Simulation summary

tetragonal CoIn<sub>12</sub>Ni (space group I4/mmm), -0.75% isotropic strain within the (110) plane | PBEsol | electronic density of states near the Fermi level (within about 0.4 eV) 0.539 states/eV per atom | mean biaxial stress (tension positive) -0.713 GPa
monoclinic ordered W<sub>0.5</sub>Mo<sub>0.5</sub>Se<sub>0.75</sub>Te<sub>1.25</sub> (space group Cm), under an applied pressure of 2 GPa | r2SCAN+rVV10 | largest Mo–ligand distance in the first coordination shell 2.710 Å | ΔV/V<sub>0</sub> -4.353 %
tetragonal AuCuIn<sub>2</sub>O<sub>2</sub>Se<sub>2</sub> (space group P-4m2) | r2SCAN | E<sub>form</sub> -0.69 eV/atom
monoclinic Si<sub>2</sub>Sr<sub>3</sub>Zn<sub>4</sub> (space group C2/m) | LDA | E<sub>form</sub> -0.33 eV/atom
tetragonal BiCuFe (space group P4/nmm) | LDA | net spin moment 0.80 Bohr magnetons per atom
Pb2Zn2SeTe3 (space group P-4m2), at 6 GPa | r2SCAN | volume per atom 30.2 Å^3/atom
trigonal ordered Cd<sub>0.375</sub>Zn<sub>0.625</sub>S<sub>0.75</sub>Se<sub>0.25</sub> (space group P3m1) | HSE06 | theoretical bandgap 1.84 eV
triclinic ordered Ba<sub>0.5</sub>Sr<sub>0.5</sub>CuO<sub>4</sub> (space group P1) | r2SCAN | E<sub>form</sub> -1.30 eV/atom
Na2MnSnS4 (space group I-4) | r2SCAN | R(589 nm) 17.59 % | index of refraction at 589 nm 2.445 | 589 nm extinction coefficient 0.018 | index of refraction at 193 nm 2.129 | 193 nm extinction coefficient 1.395
orthorhombic Pt<sub>3</sub>Sb<sub>2</sub>Zn (space group Cmcm) | r2SCAN+rVV10+SOC (remark: doubtful: it includes the strain energy of another functional's geometry) | E<sub>form</sub> -0.40 eV/atom
ZnMoN2 (space group P63mc) | BLYP | electronic density of states near the Fermi level (within about 0.2 eV) 0.038 states/eV per atom
tetragonal CaOSnSr<sub>2</sub> (space group P4/mmm) | r2SCAN | density ρ 4.510 g/cc | nearest-neighbor distance averaged over all atoms 2.718 Å | lattice parameter a 5.115 Å | length of lattice vector c 4.925 Å | average Ca-site bond length (2 nearest neighbors) 2.463 Å